Computed values

Calculations on Ca10SeSTe8 (C222) with PBEsol yield an electron effective mass m* of 0.33 mₑ.
Calculations on Nb2Co3Si Laves phase with r2SCAN yield a density of 8.604 g/cm^3, a mean NN distance of 2.466 Å, a unit cell dimension a of 4.819 Å and an average distance from the Nb site to its 16 nearest neighbors of 2.810 Å.
Calculations on MgAl2P2 (P6_3/mmc, no. 194) with AM05 yield a cell volume per atom of 19.5 Å^3/atom.
With PBEsol, we obtain for ordered GaAs0.5Sb0.5 (P3m1, no. 156) a cell volume per atom of 25.6 Å^3/atom.
With r2SCAN+D3(BJ), we obtain for VPt2SSe5 (Cm, no. 8) (remark: doubtful: it includes the strain energy of another functional's geometry) a heat of formation of -0.55 eV per atom.
Calculations on HfZrCu2Ga2 (P-6m2) (+0.5% uniaxial strain along [0001]) with BEEF-vdW yield a DOS within ~0.4 eV of EF of 0.685 states/eV per atom, an E_strain of 0.119 meV atom⁻¹ and a σ_uniaxial (tensile > 0) of 0.398 GPa.
With r2SCAN, we obtain for ScSbRu2O6 (C2/m, no. 12) an average distance from the Sb site to its 6 nearest neighbors of 2.523 Å.
With HSE06, we obtain for NaLi2MoO4 (I-42m, no. 121) a highest spin magnetic moment among all atomic sites of 0.753 Bohr magnetons.
With HISS, we obtain for Hf5W2 (R-3m, no. 166) a cell volume per atom of 20.7 Å^3/atom.
With r2SCAN, we obtain for γ-TiAl (+0.5% uniaxial strain along [001]) a DOS within ~0.2 eV of EF of 0.792 states/eV per atom, a ⟨vF⟩ of 4.098 10⁵ m/s, an E_strain of 0.211 meV atom⁻¹ and a σ_uniaxial (tensile > 0) of 0.725 GPa.
With HSE06, we obtain for SnGe2SeTe2 (P-3m1, no. 164) a calculated band-gap energy of 0.17 eV.
Calculations on ordered Ge0.125Si0.875 (Cm, no. 8) with GFN1-xTB (tight binding) yield a hole eff. mass (directional harmonic avg.) of 0.280 mₑ.
With rSCAN, we obtain for Sc2TiCu (P4/mmm, no. 123) a calculated band-gap energy of 0.00 eV.
Calculations on Y2C3N6 (R-3c, no. 167) (+2.4% biaxial strain in the (0001) plane) with r2SCAN yield a cell volume per atom of 16.8 Å^3/atom.
With PBEsol, we obtain for FeTi2Si2 (P4/mbm) a cell volume per atom of 13.6 Å^3/atom.
Calculations on Y4SeO2 (R-3m) with SG4 yield a calculated band-gap energy of 0.00 eV.